First-principles data

| Crystal | Space group | System | Method | Remark | Result |
|---|---|---|---|---|---|
| CrGa2MoO6 | C2/c, #15 | (100) surface plane, Ga-terminated, with O beneath | r²SCAN+U | - | moment within spheres of topmost atoms (Mo) 1.64 μB; moment within spheres of topmost atoms (Cr) 2.37 μB |
| Zn3(AsO4)2·8H2O | C2/m, #12 | - | r²SCAN+rVV10 | - | exfoliation energy 39.9 meV/Å²; exfoliation energy 50 meV/atom; exfoliation energy without relaxing the layer 62.1 meV/Å²; layer ionisation energy 6.65 eV |
| CdClS2Sb | Pnma, #62 | Sb-on-Cd antisite | DFT-HSE06 | - | transition level above valence band (+3/+1) 0.43 eV; transition level below conduction band (+3/+1) 1.98 eV |
| defect chalcopyrite ZnGa2Te4 | I-4 | Li on Zn's site | DD-RSH-CAM | - | transition level above valence band (0/-1) 0.05 eV; transition level below conduction band (0/-1) 1.92 eV |
| CuPt-ordered AsGa2P | R3m, #160 | H interstitial | DFT-HSE06 | - | transition level above valence band (+1/-1) 1.02 eV; transition level below conduction band (+1/-1) 0.83 eV |
| alpha-PbO | P4/nmm | interstitial Pb | DFT-HSE06 | - | zero phonon line (hole capture at charge +1) 1.43 eV; relaxation energy (hole capture at charge +1) 0.68 eV; mean phonon energy (hole capture at charge +1) 25 meV; classical barrier to nonradiative capture (hole capture at charge +1) 0.20 eV; emission peak if radiative (hole capture at charge +1) 0.75 eV; emission width at 300 K (hole capture at charge +1) 0.46 eV |
| wurtzite GaN | - | F–Ca defect pair (F_i–Ca_Ga) | DFT-HSE06 | Ca_Ga–F_i(+1) can rearrange into a lower defect; Ca_Ga–F_i can rearrange into a lower defect; F_i can rearrange into a lower defect | binding energy (positive if they attract) (Fermi level at the valence band's top) 0.78 eV |
| 10H-SZn | P63mc, #186 | (21-30) surface plane, terminated by SZn (out of Zn3S3), with half a plane of Zn4S4, Zn2S2 (out of Zn3S3) and Zn3S3 beneath | DFT-r2SCAN | - | outer atoms move out from slab middle (Zn) -0.51 Å; outer atoms move out from slab middle (S) 0.09 Å |